DFT results

r2SCAN+rVV10 gives rhombohedral Ba4O3(0001) surface in R-3m a surface energy of 0.56 J/m².

r2SCAN+rVV10 gives tetragonal TmMg2Sn in P4/mmm a formation energy of -0.45 eV per atom.